Simulation summary

α-cristobalite SiO2(101) with 4.9 × 10¹⁴ Si-CH3 cm⁻², etch step (*O)3Si(CH3) + HF(g) + NH3(g) → (*O)3SiF + CH4(g) + NH3(g) (HF replacing CH3, with NH3 as the proton's relay), 1.63 nm² cell / HSE06-D3(BJ)//r2SCAN+rVV10 with a CCSD(T) cluster correction (remark: not checked against measurements) / co-adsorption energy of both molecules before reaction (negative if bound): -0.81 eV / reaction energy (from the separated reactants to the separated products): -1.61 eV / reaction energy (from the separated reactants to the adsorbed products, before desorption): -2.01 eV / desorption energy of both gaseous products: 0.40 eV
β-Si3N4(0001) with 6.0 NH2 and 6.0 NH per nm², etch step (*N)2(*NH)Sn(NH2) + HF(g) + H2O(g) → (*N)2(*NH)SnF + H2O(g) + NH3(g) (HF replacing NH2, with H2O as the proton's relay; Sn in place of the reacting Si atom), 1.50 nm² cell / HSE06-D3(BJ)//r2SCAN+rVV10 (remark: not checked against measurements; a proton is already shared or passed in the adsorbed state) / co-adsorption energy of both molecules before reaction (negative if bound): -1.37 eV